Calculated properties

| formula | space group | case | theory | remark | ²⁷Al isotropic hyperfine coupling constant [MHz] | ²⁷Al anisotropic hyperfine constant b (A∥ = a + 2b) [MHz] |
|---|---|---|---|---|---|---|
| wurtzite AlN | P63mc | Na on Al's site, charge -1, spin 1/2, about Cs symmetry, nucleus: Al with 4 N at 1.81 to 1.91 Å, 5.12 Å from the atom with the most spin, mean of 2 alike | DFT-HSE06 | the isotropic part lacks core polarization | -1.50 | 0.31 |
| α-Al2O3 | R-3c | Ge on Al's site next to Hf on Al's site, charge +1, spin 1/2, about C3 symmetry, nucleus: Al with 6 O at 1.83 to 2.05 Å, 2.92 Å from the atom with the most spin, mean of 3 alike | r²SCAN on HSE06 geometries | this charge is never the stable one; the isotropic part lacks core polarization | -4.21 | 0.48 |